DFT results

Compound; Case; Method; Remark; Quadrupole coupling C_Q of ¹⁷O [MHz]
low-density a-InGaZnO₄ model with ρ = 4.75 g·cm⁻³; "O atom (bonded to 2 Ga and 1 Zn; 3.10 Å from the defect) at interstitial H (charge +1; as a hydroxyl; nearest metals Zn at 2.4 Å, Zn at 2.4 Å, Ga at 2.7 Å, In at 2.9 Å and Zn at 3.4 Å)"; LAK on r²SCAN geometries; "such values missed their lab check; a learned potential made the glass"; 4.76